With HSE06 ΔSCF on r²SCAN+rVV10 geometries, we obtain for a C atom (in C12H31MoN4; bonded to 3 H and C; C-C 1.53 Å; one of 3 alike) of the adsorbed product of the step O-H* + Mo(NtBu)2(NMe2)2 → O-Mo(NtBu)(NHtBu)(NMe2)2* on α-cristobalite SiO2(101) with 4.9 single silanols per nm² (coverage 0.61 per nm²) (remark: not checked against measurements; the product may have lower forms) a core-level C 1s binding-energy shift (relative to C bonded to 3 H and C in gaseous Mo(NtBu)2(NMe2)2) of 0.12 eV.